Simulation summary

[r2SCAN+rVV10 with HSE06 band edges] cubic GeTe(100) grown on Ca3SnO(100): valence band discontinuity ΔE_v (positive if higher in the film) = -1.03 eV, conduction band discontinuity ΔE_c (positive if higher in the film) = -0.98 eV